First-principles data

Q: What does r2SCAN+rVV10 give for the band of the skeletal bend at Mo bonded to Cl, two O and Si (mixed with the motion of the slab's own bonds; Mo-Cl stretch of Cl bonded to Mo; one mode per cell) at the reacting site after the step Si-H* + MoO2Cl2 → Si-MoO2Cl* + HCl on H-passivated Si(111) surface with one H bonded to each top-layer Si (computational cell 1.2 nm² in area) (remark: not checked against measurements; this method's intensities are noisy on Si and Ge, and weak ones by twofold or more; the product may have lower forms; less sure, as it couples to atoms that were held)?
A: The infrared band strength per cell for out-of-plane polarisation is 0.5 km/mol.

Q: What does DFT-PBEsol give for the band of the twist of SiH2 bonded to I and O (one mode per cell) at the reacting site after the step O-H* + SiH2I2 → O-SiH2I* + HI on amorphous SiO2 with 4.1 OH per nm² (1.5 nm² cell) (remark: not checked against measurements; one small patch, and a learned potential made the glass; the product may have lower forms; rough, from few k-points)?
A: The integrated IR absorption intensity per cell, summed over both in-plane polarisations is 100 km/mol.